First-principles data

Formula, Space group, Method, Result
CsK(OH)I, P21/m, r²SCAN+rVV10, mh* (∥ b) 0.56 mₑ; mh* along c 4.0 mₑ
Ta2Rh2GaSb, No. 122, r2SCAN, ab-plane hole mass 0.55 mₑ; mh* along c 2.3 mₑ
CaFe4Si6, No. 121, r2SCAN, ab-plane hole mass 2.3 mₑ; mh* along c 1.8 mₑ
SrMgGe2O6, No. 15, r2SCAN, hole effective mass along a direction 9° from [10−1] 2.9 mₑ; hole effective mass along a direction 25° from [101] 13 mₑ; mh* (∥ b) 17 mₑ
Cs3MgH5, No. 140, r2SCAN, ab-plane hole mass 0.95 mₑ; mh* along c 0.88 mₑ
MgHgSe2, No. 1, r²SCAN+rVV10, hole effective mass along a direction 11° from [11−1] 0.58 mₑ; hole effective mass along a direction 22° from [1−1−1] 1.7 mₑ; hole eff. mass (26° from a) 2.4 mₑ
C18H14O4S3, No. 4, r²SCAN+rVV10, mh* (∥ b) 26 mₑ
Tl3Fe2Br8, No. 1, r²SCAN+U+rVV10, hole mass mh at 2° off the b-axis 2.9 mₑ